Computed values

With PW91, we obtain for AsBiLi2O8Pt4 (space group P4mm, no. 99) a reciprocal of the direction-averaged inverse hole effective mass of 0.588 m0.
Calculations on Ga2Mn15Pr2 (space group R-3m, no. 166) with DFT (PBE) yield a ΔH_f of 0.05 eV per atom.